compound	space group	system	theory	formation energy [eV/atom]	measured
NiAl5O6(OH)6	Pmn21, #31	-	r²SCAN+U	-2.3	-
V2SnC MAX phase	-	-	PBEsol	-0.4	-
TaO2(NO3)	P21/c, #14	-	r²SCAN+rVV10	-1.6	-
Ti2CuBe3	P63/mmc	-	r2SCAN	-0.2	-
BeP2	Pna21, #33	-	r²SCAN+rVV10	-0.4	-
Pu5AgHg2	Pn-3m, #224	-	r2SCAN	-0.1	-
LiTaCo2B8	Amm2	-	r2SCAN	-0.3	-
Ni2O3	R-3c, #167	-	r2SCAN	-1.1	Ni2O3 (phase not stated): formation enthalpy -490 kJ/mol (298 K)
SrZnO	P4/nmm, #129	-	r2SCAN	-1.9	-
MnZrSe3	P21/m, #11	-	r²SCAN+rVV10	-1.3	-
SrCu3SbO5	C2/m, #12	-	r2SCAN	-1.4	-
GaAlAsP	R3m, #160	-	r2SCAN	-0.6	-
HfGe3	Cmcm, #63	-	r2SCAN	-0.2	-
BaMgSn2Se6	P1, #1	-	r2SCAN	-1.0	-
Hf2Si3	Pmmn, #59	spin polarization neglected	r²SCAN+rVV10	-0.7	-
Ti2Ga2N	P-6m2, #187	-	r2SCAN	-1.0	-